Computed values

Crystal	Space group	Case	Functional	Remark	Result
ZrNbAs	#129	-	r²SCAN	-	density of states within about 0.2 eV of the Fermi level 0.575 states/eV per atom; Drude plasma energy (mean over directions) 4.145 eV; Drude plasma energy (in the basal plane) 4.423 eV; Drude plasma energy (along c) 3.523 eV; resistivity times mean free path, ρλ (mean over directions) 14.68 10⁻¹⁶ Ω m²; resistivity times mean free path, ρλ (in the basal plane) 13.63 10⁻¹⁶ Ω m²
AgCd2InS4	I-42m	-1.5% biaxial strain in the (001) plane	DD-r2SCANH	-	computed band gap 2.17 eV
Mo6Sn2O	#225	-	GGA-PBEsol	-	formation energy -0.08 eV per atom
W3Te5S	#8	-	MACE-MPA-0 (machine-learned potential)	doubtful: it includes the strain energy of another functional's geometry	energy of mixing from WS2 and WTe2 in the R3m structure 44.25 meV/atom
Zn3Cu	#47	-	GGA-PBEsol	-	density of states within about 0.2 eV of the Fermi level 0.256 states/eV per atom; mean Fermi velocity 10.83 10⁵ m/s; Drude plasma energy (mean over directions) 8.963 eV; resistivity times mean free path, ρλ (mean over directions) 8.178 10⁻¹⁶ Ω m²
MoWSi4	Cmmm	-	rev-vdW-DF2	-	density of states within about 0.2 eV of the Fermi level 0.087 states/eV per atom
In2Al2NP3	#25	+1.5% strain applied along the [010] axis	GGA-PBEsol	without LO-TO splitting	highest zone-center phonon frequency 638 cm⁻¹
MoVS2Se2	#187	-	BEEF-vdW	doubtful: it relaxed to a cell whose proportions differ from the given one's by over 8%	density of states within about 0.2 eV of the Fermi level 0.352 states/eV per atom; spin polarisation near the Fermi level -53.39 %; largest spin moment on one atom 0.921 μB
TiPdZn2	#216	-	PBEsol+DMFT	-	largest lasting moment of a d shell in the paramagnet 0.208 μB; largest instantaneous moment of a d shell 1.756 μB; mass enhancement of the quasiparticles 1.201
ordered In0.75Ga0.25As	#115	+0.75% equibiaxial strain in (110)	r²SCAN	-	strain normal to the (110) plane -0.783 %
InGa6P7	#160	+1% equibiaxial strain in (0001)	MACE-MPA-0 (machine-learned potential)	-	energy relative to the unstrained cell 2.075 meV/atom; mean in-plane stress, positive in tension 1.512 GPa
SrInClBr2	P21/m	-	MACE-MPA-0 (machine-learned potential)	-	shear modulus (Hill average) 6.00 GPa; Young's modulus (Hill average) 15.89 GPa; Poisson's ratio (Hill average) 0.324; longitudinal speed of sound in a polycrystal 2.540 km/s; transverse speed of sound in a polycrystal 1.297 km/s; elastic Debye temperature 129.8 K
TaPd6Zn	#123	-	GGA-PBEsol	-	bulk modulus 204 GPa
L12 TaCo3	-	+1.5% equibiaxial strain in (001)	GGA-PBEsol	-	density of states within about 0.2 eV of the Fermi level 1.021 states/eV per atom; mean Fermi velocity 2.477 10⁵ m/s; energy relative to the unstrained cell 6.593 meV/atom; mean in-plane stress, positive in tension 5.857 GPa
ordered K0.25Rb0.75SrBi	#107	+3.6% equibiaxial strain in (001)	HSE	-	lattice constant a 8.396 Å; lattice constant c 16.86 Å; density 4.141 g/cm³; mean distance to the nearest neighbour 3.477 Å; shortest distance from Sr to its first shell of neighbours 3.387 Å; longest distance from Sr to its first shell of neighbours 3.412 Å
Pd4Zn2AgSn	P4/mmm	on the lattice of Pd4Zn2InSn	GAM	-	density of states within about 0.2 eV of the Fermi level 0.418 states/eV per atom